First-principles data

| crystal | space group | case | theory | remark | result | experimental value |
|---|---|---|---|---|---|---|
| KLiZnO₂ | P3m1, #156 | - | PBEsol | - | static ε_r 9.6 | - |
| Mg₂SiO₄ | I4̄2d, #122 | at 6 gigapascals | PBEsol | - | static ε_r 8.1 | Mg2SiO4 (forsterite, Pnma) at ambient pressure: static permittivity 6.2 (at 1 MHz) |
| Cu2InBSe4 | I-4 | - | PBEsol | - | θ_D from elastic constants 282.7 K | - |
| LuSbSe | I4/mmm, #139 | - | SevenNet-0 (machine-learned potential) | - | V/N 25.0 Å3/atom | - |
| CeAu₂Cd | Fm3̄m, #225 | - | rev-vdW-DF2 | - | computed E_g 0.00 eV | - |
| HfPbGe₂O₈ | C2/m, #12 | - | AM05 | - | V/N 11.4 Å3/atom | - |
| LaPt5Al2 | I4/mmm | - | r2SCAN | - | single-crystal elastic constant C33 214.9 GPa; single-crystal elastic constant C44 46.35 GPa; Poisson's ratio from the Hill-averaged bulk and shear moduli 0.376; polycrystalline P-wave velocity 3.933 km/s; aggregate shear-wave velocity V_S 1.753 km/s; θ_D from elastic constants 230.6 K | - |
| Cs₄BeSb₂ | R3̄m, #166 | fixed Cs₄BeAs₂ cell | SG4 | - | computed minimum direct energy gap 1.644 eV | - |
| Pd3In | Pm-3m | - | TPSS | - | V/N 16.0 Å3/atom | - |
| CaCu₄P₂ | R3̄m, #166 | - | HSE06 | - | E_f -0.50 eV per atom | - |
| LiCu₂SbS₄ | I4̄2m, #121 | - | HSE06 | - | single-crystal elastic constant C13 44.68 GPa; single-crystal elastic constant C33 77.71 GPa; single-crystal elastic constant C44 34.18 GPa; Poisson's ratio from the Hill-averaged bulk and shear moduli 0.304; polycrystalline P-wave velocity 4.638 km/s; aggregate shear-wave velocity V_S 2.463 km/s | - |
| Mg2Pb3S3Se2 | R-3m | - | HSE06 | - | conduction-band effective mass 0.29 m_e | - |
| Sr3Ga2S6 | I4/mmm | - | SevenNet-0 (machine-learned potential) | - | single-crystal elastic constant C11 58.72 GPa; single-crystal elastic constant C12 62.37 GPa; single-crystal elastic constant C13 30.96 GPa; single-crystal elastic constant C33 95.35 GPa; single-crystal elastic constant C44 17.53 GPa | - |
| NiCu₅Sn₂ | Amm2, #38 | - | r2SCAN | - | E_f 0.00 eV per atom | - |
| BaCa₄Cd | P4/mmm, #123 | -3% equibiaxial strain in (001) | r2SCAN | without LO-TO splitting | highest-frequency Γ mode without LO–TO splitting 159 cm⁻¹ | - |
| MgSc₂Zn | Fm3̄m, #225 | - | PBEsol | - | θ_D from elastic constants 391.0 K | - |
| LiScNiPb | F-43m | - | rVV10 | - | m_h* (harmonic average over directions) 0.343 m_e; arithmetic mean of the Voigt and Reuss shear moduli 47.81 GPa; Young's modulus (Voigt–Reuss–Hill average) 119.5 GPa; single-crystal elastic constant C11 123.5 GPa; single-crystal elastic constant C12 57.51 GPa | - |
| Li₄RaSb₂ | R3̄m, #166 | -1% equibiaxial strain in (0001) | r2SCAN | without LO-TO splitting | highest-frequency Γ mode without LO–TO splitting 372 cm⁻¹ | - |
| ScPdAg | Cmcm, #63 | - | HSE06 | - | θ_D from elastic constants 279.6 K | - |
| GeSc₂STe₃ | R3m, #160 | - | rVV10 | - | E_f -1.04 eV per atom | - |
| Pt₃Cd | Cmmm, #65 | fixed Pt₃In cell | HSEsol+SOC | - | DOS within ~0.2 eV of E_F 0.599 states/eV per atom; average electron speed at the Fermi level 4.767 10⁵ m/s | - |
| In₄BiSb₃ | I4mm, #107 | - | PBEsol | doubtful: it relaxed to a cell whose proportions differ from the given one's by over 8% | wavenumber of the lowest-lying optical phonon at the Brillouin zone centre (negative if imaginary) 32.44 cm⁻¹ | - |
| Cd3ZnS3Te | P3m1 | - | optB88-vdW | - | E_f -0.67 eV per atom | - |
| BaTiAs₂O₈ | P3̄, #147 | - | MACE-MPA-0+D3(BJ) (machine-learned potential) | - | bulk modulus B 40 GPa | - |